[r²SCAN] In2HgO4 in #227: hole effective mass in the heaviest direction = 3.99 mₑ, energy separation between the highest and second-highest valence bands at the VBM k-point = 0.22 eV, minimum VB1–VB2 splitting over states near the VBM = 0.00 eV, magnitude of the exchange splitting of the valence band edge = 0.00 eV
[r2SCAN+rVV10] Cs7O2I3 in #65 (remark: or more): hole effective mass in the heaviest direction = 50 mₑ
[r2SCAN+rVV10] In5KS8 in #8: hole effective mass in the heaviest direction = 4.45 mₑ, energy separation between the highest and second-highest valence bands at the VBM k-point = 0.26 eV, minimum VB1–VB2 splitting over states near the VBM = 0.10 eV, magnitude of the exchange splitting of the valence band edge = 0.00 eV